{"formula": "NbRu3", "sg": "R-3m", "xc": "r2SCAN+rVV10", "density of states within about 0.4 eV of the Fermi level [states/eV per atom]": 1.058}
{"formula": "La2YFe3Si6", "sg": "C2/m", "case": "+1.12% shear strain between [100] and [010]", "xc": "PBEsol", "density of states within about 0.4 eV of the Fermi level [states/eV per atom]": 0.738, "energy relative to the unstrained cell [meV/atom]": 0.467, "shear stress [GPa]": 0.778}
{"formula": "Ta10MoW", "sg": "C2/m", "xc": "r2SCAN", "density of states within about 0.4 eV of the Fermi level [states/eV per atom]": 1.087, "highest zone-centre vibration of the computed cell [cm⁻¹]": 203.8, "energy of mixing from Ta5Mo and Ta5W in the P2/m structure [meV/atom]": 0.118}
{"formula": "FeIr3", "sg": "P4/mmm", "xc": "r2SCAN", "density of states within about 0.4 eV of the Fermi level [states/eV per atom]": 0.918, "largest spin moment on one atom [μB]": 3.212}